First-principles data

CaLaPt4In2 [P-6m2], Fe substituting for Pt (next to 3 Ca, 3 In, 1 La and 4 Pt), 1 in 16 by hybrid DFT (HSE06) (remark: doubtful) -> substitutional energy 1.87 eV
tetragonal LaGe2TaO8 [I-4, No. 82], In at the Ge position (site 1 of 2), 1 of 4 replaced by BLYP (remark: doubtful: it includes the strain energy of another functional's geometry) -> substitutional energy 0.49 eV
rhombohedral IrSF [R3m, No. 160], I at the S position, 1 of 16 replaced by HSE06+D3(BJ) (remark: doubtful: it includes the strain energy of another functional's geometry) -> substitutional energy 2.77 eV
monoclinic Hf4ZrS5Se5 [Cm, No. 8], P at the Se position (site 5 of 5), 1 of 10 replaced by r2SCAN+D3(BJ)-ATM+SOC (remark: doubtful: it includes the strain energy of another functional's geometry) -> substitutional energy 2.37 eV